Computed values

compound & space group & case & method & result & experiment \\
\hline
Ta$_6$SnGe & Pm-3 & - & r2SCAN & crystallographic density D$_x$ 14.88 g/cc; cohesive energy per atom 6.98 eV atom⁻¹; density of states at the Fermi level 1.232 per eV per atom & - \\
Mg$_5$ZnGa$_2$(3 2 1) surface & I4/mcm & - & r2SCAN & E$_{vac}$ − E$_F$ 3.84 eV & - \\
Ba$_2$AuP & Fm-3m & - & r2SCAN+rVV10 & net magnetization 0.00 μB per atom & - \\
Pd$_{25}$Ge$_9$ & P-3 & - & r2SCAN & K$_0$ 170 GPa & - \\
rock-salt ScS & - & - & PBEsol & K$_0$ 111 GPa & - \\
YCoC$_2$ & Amm2 & - & r2SCAN & mean linear thermal expansion coefficient at 300 K within the full quasi-harmonic approximation (r2SCAN) 7.6 ×10⁻⁶ K⁻¹; percentage of the positive CTE contribution offset by negative-Grüneisen modes at 300 K (r2SCAN) 1 % & - \\
RbSbTe$_4$ & P-1 & - & HSE06 & computed bandgap energy 0.69 eV & - \\
rock-salt NbC & Fm-3m & (100) surface & r2SCAN & E$_{vac}$ − E$_F$ 3.65 eV & NbC (Fm-3m): work function = 3.8 eV \\